Simulation summary

Crystal; Symmetry; System; Method; Heat of formation [eV/atom]; lab value
Pt4 Si4 Sr1 Y1; #99; -; DFT-r2SCAN; -1.1; -
H6 K2 Os1 Sn1; #156; -; DFT-r2SCAN; -0.1; -
Fe3 O6 V1; #7; -; r2SCAN+U; -1.9; -
La2CoScO6; P21/c; -; DFT-PBE; -2.9; -
As1 K2 O5 V1; #26; -; DFT-r2SCAN; -2.2; -
CaRe2B6; Immm; -; DFT-PBE; -0.3; -
Mo1 N1; #166; -; DFT-r2SCAN; -0.4; Mo1 N1 (phase not stated): formation enthalpy = -17 kcal/mol
Ag2 As2 Ba1; #139; -; DFT-HSE06; -0.6; -
N1 Zr2; #136; -; r2SCAN+rVV10; -1.4; -
Sc6Mg2H11; R3m; no spin; DFT-r2SCAN; -0.6; -
Ba1 I6 Pb2; #166; -; HSE06+D3; -1.1; -
Fe1 P1 V1; #62; -; DFT-r2SCAN; -0.7; -